First-principles data

formula  symmetry  theory  theoretical widest gap near the Fermi level [eV]  theoretical gap between filled and empty levels [eV]
orthorhombic K2ZnO2  Ibam  MN12-SX  3.395  3.395